First-principles data

Compound; Space group; Case; Theory; Result
FeAgRbF₆; I-4m2; -; HSE06; energy of formation -2.24 eV/atom
HfSb; P213; (110) surface; PBEsol; surface energy 1.40 J/m2
GeRu₂O₇; C2/c; -; r2SCAN+U; net moment 0.00 μB/atom
Sc₃CuO₅; P3m1; -; r2SCAN; net moment 0.00 μB/atom
MoY₃N₅; C2/m; -; r2SCAN; volume 14.8 Å³/atom
Ga₃AgMgSb₄; P-43m; -; r2SCAN+rVV10; energy of formation -0.09 eV/atom
Li₃WO₅H; P1; (0 1 0)-oriented surface; r2SCAN; surface energy 0.43 J/m2
Be₃FeH₄; P-43m; -; PBEsol; energy of formation 0.00 eV/atom
BiLiO₂; P4mm; -; HSE06; calculated least direct gap 2.56 eV
Sc₄N; P-3m1; -; r2SCAN; net moment 0.18 μB/atom
Zn₄Pd₃Co₂; I4/mmm; u: 6.6, double counting: fixed, bands: r2scan, kelvin: 600; r2SCAN+DMFT at 600 K with U = 6.6 eV and a fixed double counting, paramagnetic; "paramagnet's gap by DMFT 0.0 eV; paramagnet's largest lasting local moment along one axis by DMFT 0.70 μB"
IrAcBaLiO₆; F-43m; -; r2SCAN; "energy to give off O2 3.55 eV per molecule; mass that the first step gives off as O2 2.2 %"